compound	space group	case	method	remark	result
Rh2ZrGa (112) surface	I4/mmm, No. 139	-	the study of adsorption in HSE06+D4 (starting from r²SCAN's structures)	-	H adsorption energy (HSE06+D4) -0.74 eV; S adsorption energy (HSE06+D4) -2.28 eV; E_ads(H) − E_ads(S) (HSE06+D4) 1.54 eV
Hf2Ni2Si3 (010) surface	Cmcm, No. 63	-	the study of adsorption in HSE06+D4 (starting from r²SCAN's structures)	-	H adsorption energy (HSE06+D4) -0.04 eV; S adsorption energy (HSE06+D4) -2.04 eV; E_ads(H) − E_ads(S) (HSE06+D4) 2.00 eV
NiAs-type RhBi (11-20) surface	-	-	the study of adsorption in HSE06+D4 (starting from r²SCAN's structures)	-	H adsorption energy (HSE06+D4) -0.74 eV; energy of adsorption of CO from the D4-corrected HSE06 hybrid functional -1.98 eV; difference in adsorption energies (H minus CO) at the HSE06-D4 level 1.24 eV
Lu2Au2Sn (201) surface	P4/mbm, No. 127	-	the study of adsorption in HSE06+D4 (starting from r²SCAN's structures)	-	H adsorption energy (HSE06+D4) -0.59 eV; N adsorption energy (HSE06+D4) -0.75 eV; E_ads(H) − E_ads(N) (HSE06+D4) 0.16 eV
HfZrRu2	Fm-3m	(110) surface	the study of adsorption in HSE06+D4 (starting from r²SCAN's structures)	-	H adsorption energy (HSE06+D4) -1.35 eV
YRh3As (001) surface	I4mm, No. 107	-	the study of adsorption in HSE06+D4 (starting from r²SCAN's structures)	-	H adsorption energy (HSE06+D4) -1.04 eV
Rh2AlSi2	P-3m1	(0001) surface	the study of adsorption in HSE06+D4 (starting from r²SCAN's structures)	-	H adsorption energy (HSE06+D4) -0.064 eV
CaCu5 (10-10) surface	P6/mmm, No. 191	-	the study of adsorption in HSE06+D4 (starting from r²SCAN's structures)	-	H adsorption energy (HSE06+D4) -0.39 eV
Sc2GeS	R-3m	(10-14) surface	the study of adsorption in HSE06+D4 (starting from r²SCAN+rVV10's structures)	-	H adsorption energy (HSE06+D4) -0.13 eV
SmHf2N3	P-3m1	(10-12) surface	the study of adsorption in HSE06+D4 (starting from r²SCAN's structures)	-	H adsorption energy (HSE06+D4) -0.66 eV; N adsorption energy (HSE06+D4) 0.28 eV; E_ads(H) − E_ads(N) (HSE06+D4) -0.94 eV
Ta2WRe (110) surface	Fm-3m, No. 225	-	the study of adsorption in HSE06+D4 (starting from r²SCAN's structures)	-	H adsorption energy (HSE06+D4) -1.27 eV
Cu2HgSiTeS3 (010) surface	Cm, No. 8	-	the study of adsorption in HSE06+D4 (starting from r²SCAN's structures)	at this coverage	H adsorption energy (HSE06+D4) 0.27 eV